According to rev-vdW-DF2, S3Zr (P21/m) (-3.6% equibiaxial strain in (001)) has an E_strained − E_unstrained of 26.11 meV/atom and a mean in-plane stress σ∥ (positive = tensile) of -5.929 GPa.
At the SevenNet-l3i5 (machine-learned potential) level, Pt3V2Zn (P4/mmm) (-0.75% strain applied along the [001] axis) shows an E_strained − E_unstrained of 0.344 meV/atom and a stress along the uniaxial loading direction (positive for tension) of -1.046 GPa.
According to Stillinger-Weber (force field), zinc blende HgSe (F-43m) (-3% equibiaxial strain in (111)) has an E_strained − E_unstrained of 14.18 meV/atom and a mean in-plane stress σ∥ (positive = tensile) of -2.756 GPa.
At the r2SCAN level, Cs3NaMoWO8 (P3m1) (+1% biaxial strain in the (0001) plane, other dimensions held) shows an E_strained − E_unstrained of 0.841 meV/atom and a mean in-plane stress σ∥ (positive = tensile) of 0.640 GPa.
According to SevenNet-0 (machine-learned potential), monoclinic Ga2S3 (Cc) (-1.2% biaxial strain in the (001) plane) has an E_strained − E_unstrained of 1.128 meV/atom and a mean in-plane stress σ∥ (positive = tensile) of -0.697 GPa.
At the GAM level, Sc2InAl3N6 (P-3m1) (+1.6% biaxial strain in the (0001) plane) shows an E_strained − E_unstrained of 7.186 meV/atom and a mean in-plane stress σ∥ (positive = tensile) of 7.317 GPa.
According to SevenNet-0 (machine-learned potential), zinc blende BP (under +1.5% shear between [110] and [001]) has an E_strained − E_unstrained of 0.728 meV/atom and a τ of 1.337 GPa.
At the PET-MAD-S 1.6 (machine-learned potential) level, Nb2W3Mo4 (P-3m1) (-1% biaxial strain in the (0001) plane) shows an E_strained − E_unstrained of 3.303 meV/atom and a mean in-plane stress σ∥ (positive = tensile) of -3.259 GPa.
At the PET-OMAD-S+D3(BJ) (machine-learned potential) level, α-Bi2Se3 (-3% strain applied along the [0001] axis) shows an E_strained − E_unstrained of 2.836 meV/atom and a stress along the uniaxial loading direction (positive for tension) of -0.982 GPa.
According to r2SCAN+D3(BJ)-ATM, MgGeP2 (I-42d) (+2% biaxial strain in the (100) plane, other dimensions held) has an E_strained − E_unstrained of 8.438 meV/atom and a mean in-plane stress σ∥ (positive = tensile) of 2.975 GPa.
At the PBEsol level, ScAlN2 (R-3m) (+2% biaxial strain in the (0001) plane) shows an E_strained − E_unstrained of 12.88 meV/atom and a mean in-plane stress σ∥ (positive = tensile) of 10.47 GPa.
According to r2SCAN, InGa2AlSb2As2 (Cm) (-3% uniaxial strain along [001]) has an E_strained − E_unstrained of 7.177 meV/atom and a stress along the uniaxial loading direction (positive for tension) of -2.782 GPa.
At the PET-MAD-S 1.6 (machine-learned potential) level, Br4I2K2Te (I4/m) (-1.5% equibiaxial strain in (001)) shows an E_strained − E_unstrained of 0.869 meV/atom and a mean in-plane stress σ∥ (positive = tensile) of -0.262 GPa.
At the PET-MAD-S 1.6 (machine-learned potential) level, FrInO2 (I-42d) (+2% uniaxial strain along [100], other dimensions held) shows an E_strained − E_unstrained of 2.830 meV/atom and a stress along the uniaxial loading direction (positive for tension) of 1.970 GPa.
According to r2SCAN, 2H-AlN (under uniaxial strain of +1% in the [0001] direction, other dimensions fixed) has an E_strained − E_unstrained of 1.247 meV/atom and a stress along the uniaxial loading direction (positive for tension) of 3.836 GPa.
At the PBEsol level, Cu2In2S3Te (C2) (under +1.2% shear between [100] and [010]) shows an E_strained − E_unstrained of 0.337 meV/atom and a τ of 0.399 GPa.
At the PBEsol level, SSn (Pnma) (under uniaxial strain of +2.4% in the [001] direction, other dimensions fixed) shows an E_strained − E_unstrained of 1.382 meV/atom and a stress along the uniaxial loading direction (positive for tension) of 0.957 GPa.
At the GFN1-xTB (tight binding) level, hexagonal diamond Si (P63/mmc) (+3% biaxial strain in the (10-10) plane, other dimensions held) shows an E_strained − E_unstrained of 21.72 meV/atom and a mean in-plane stress σ∥ (positive = tensile) of 4.686 GPa.
According to r2SCAN, BaSnF6 (R-3m) (+1% uniaxial strain along [11-20]) has an E_strained − E_unstrained of 0.341 meV/atom and a stress along the uniaxial loading direction (positive for tension) of 0.691 GPa.
According to rigid-ion Morse (force field), delafossite CuAlO2 (R-3m) (+1.5% biaxial strain in the (10-10) plane, other dimensions held) has an E_strained − E_unstrained of 7.548 meV/atom and a mean in-plane stress σ∥ (positive = tensile) of 7.817 GPa.
At the SevenNet-0 (machine-learned potential) level, InAl3P2Sb2 (Cm) (+2% biaxial strain in the (001) plane) shows an E_strained − E_unstrained of 5.221 meV/atom and a mean in-plane stress σ∥ (positive = tensile) of 1.579 GPa.
At the r2SCAN level, B2PSb (R3m) (+4.5% (0001) biaxial strain, out-of-plane dimension fixed) shows an E_strained − E_unstrained of 55.82 meV/atom and a mean in-plane stress σ∥ (positive = tensile) of 12.16 GPa.
According to r2SCAN, Cs2I4Se (I4/mmm) (+2.4% (001) biaxial strain, out-of-plane dimension fixed) has an E_strained − E_unstrained of 2.890 meV/atom and a mean in-plane stress σ∥ (positive = tensile) of 0.340 GPa.
According to rev-vdW-DF2, Se2Te (R-3m) (+1% equibiaxial strain in (0001)) has an E_strained − E_unstrained of 1.348 meV/atom and a mean in-plane stress σ∥ (positive = tensile) of 0.792 GPa.
According to r2SCAN, Al5P4Sb (R3m) (-0.5% equibiaxial strain in (0001)) has an E_strained − E_unstrained of 0.655 meV/atom and a mean in-plane stress σ∥ (positive = tensile) of -0.902 GPa.
According to PBEsol, BaBrClH (Pm) (+1% (001) biaxial strain, out-of-plane dimension fixed) has an E_strained − E_unstrained of 1.078 meV/atom and a mean in-plane stress σ∥ (positive = tensile) of 0.660 GPa.
At the GAM level, Al2Ru (I4/mmm) (under uniaxial strain of -2.25% in the [110] direction, other dimensions fixed) shows an E_strained − E_unstrained of 9.437 meV/atom and a stress along the uniaxial loading direction (positive for tension) of -9.275 GPa.
According to PET-MAD-S 1.6 (machine-learned potential), GaNbO4 (C2/m) (+1.5% biaxial strain in the (001) plane, other dimensions held) has an E_strained − E_unstrained of 6.952 meV/atom and a mean in-plane stress σ∥ (positive = tensile) of 5.764 GPa.
At the SevenNet-0 (machine-learned potential) level, CrB-type NbB (Cmcm) (+0.8% biaxial strain in the (001) plane) shows an E_strained − E_unstrained of 1.484 meV/atom and a mean in-plane stress σ∥ (positive = tensile) of 2.561 GPa.
At the PBEsol level, zinc blende CdTe (F-43m) (under uniaxial strain of +1.6% in the [110] direction, other dimensions fixed) shows an E_strained − E_unstrained of 1.431 meV/atom and a stress along the uniaxial loading direction (positive for tension) of 1.001 GPa.
At the PBEsol level, AlGa4P4Sb (Imm2) (-2% equibiaxial strain in (001)) shows an E_strained − E_unstrained of 7.006 meV/atom and a mean in-plane stress σ∥ (positive = tensile) of -2.656 GPa.
According to r2SCAN, Cu2ZnHfS4 (I-42m) (+1.6% biaxial strain in the (001) plane) has an E_strained − E_unstrained of 2.603 meV/atom and a mean in-plane stress σ∥ (positive = tensile) of 1.318 GPa.